Computed values

We ran optB86b-vdW on r2SCAN geometries on Cu diffusing by the vacancy mechanism in cubic hafnium carbide in No. 225 (Hf-site species + V_Hf pair, chemical-potential range cut off by elemental precipitation or spontaneous vacancies, stability against other compounds not imposed) (remark: the same calculation in r2SCAN missed its lab check; a lower path may be missing; diffusion in real samples may be far faster) and found that its Hf-rich activation energy for diffusion via equilibrium vacancies is 10.47 eV and its C-rich activation energy for diffusion via equilibrium vacancies is 9.05 eV.
We ran r²SCAN on Ru diffusing by the vacancy mechanism in cubic scandium trialuminide in No. 221 (Al-site species + V_Al pair, chemical-potential range cut off by elemental precipitation or spontaneous vacancies, stability against other compounds not imposed) (remark: this method missed its lab check; diffusion in real samples may be far faster) and found that its Al-rich activation energy for diffusion via equilibrium vacancies is 3.56 eV and its Sc-rich activation energy for diffusion via equilibrium vacancies is 2.91 eV.
When Cu diffusing by the vacancy mechanism in tetragonal molybdenum disilicide in No. 139 (Si-site species + V_Si pair, chemical-potential range cut off by elemental precipitation or spontaneous vacancies, stability against other compounds not imposed) is calculated with optB86b-vdW on r2SCAN geometries (remark: the same calculation in r2SCAN missed its lab check; may not be converged with the cell's size; a lower, disordered structure isn't counted; diffusion in real samples may be far faster), the Mo-rich activation energy for diffusion via equilibrium vacancies is 2.54 eV and the Si-rich activation energy for diffusion via equilibrium vacancies is 3.23 eV.
When Cu diffusing by the vacancy mechanism in hexagonal titanium silicon carbide in No. 194 (on the Si sublattice, in a pair with one Si vacancy) is calculated with r²SCAN (remark: this method missed its lab check; diffusion in real samples may be far faster), the equilibrium-vacancy diffusion activation energy with μ_Si set to bulk Si is 2.80 eV.